{"compound": "Hf₄TlGaPbN₂", "space_group": "P3m1, No. 156", "method": "r²SCAN", "B_0 [GPa]": 110}
{"compound": "Ba₃Sc₄O₉", "space_group": "R3̄m, No. 166", "method": "r²SCAN+rVV10", "B_0 [GPa]": 135}
{"compound": "ZnAlON", "space_group": "Pca2₁, No. 29", "method": "r²SCAN", "B_0 [GPa]": 177}
{"compound": "ZrPbB", "space_group": "R3̄m, No. 166", "method": "GGA-PBEsol", "B_0 [GPa]": 85}
{"compound": "Sc₃O₄F", "space_group": "Cmc2₁, No. 36", "method": "r²SCAN", "B_0 [GPa]": 145}
{"compound": "Ag2CdSnSe2S2", "space_group": "P21", "method": "r²SCAN+rVV10", "B_0 [GPa]": 54}
{"compound": "Pt2GaGeSe8", "space_group": "C2/m", "method": "r²SCAN+D4", "B_0 [GPa]": 51}
{"compound": "V₁₄N₁₅", "space_group": "R3̄m, No. 166", "method": "r²SCAN", "B_0 [GPa]": 350}
{"compound": "Ba4Sr5Mn8TiO27", "space_group": "R3m", "method": "r²SCAN", "B_0 [GPa]": 89}
{"compound": "La₂SbN", "space_group": "C2/c, No. 15", "method": "r²SCAN+rVV10", "B_0 [GPa]": 46}
{"compound": "Cr₅B₄", "space_group": "P4₂/mmc, No. 131", "method": "GGA-PBEsol", "B_0 [GPa]": 314}
{"compound": "Na₇CuGa₈Si₁₆O₄₈", "space_group": "C2, No. 5", "method": "r²SCAN", "B_0 [GPa]": 130}
{"compound": "CaNb₃O₆", "space_group": "P6₃22, No. 182", "method": "r²SCAN", "B_0 [GPa]": 135}
{"compound": "Zn₁₁Mn₆Fe₆O₃₂", "space_group": "C2/m, No. 12", "method": "r²SCAN+U", "B_0 [GPa]": 175}
{"compound": "Fe₂Cr₂O₉", "space_group": "C2/c, No. 15", "method": "r²SCAN+U+rVV10", "B_0 [GPa]": 10}
{"compound": "RbLa₄InTe₄", "space_group": "P2/m, No. 10", "method": "r²SCAN+rVV10", "B_0 [GPa]": 40}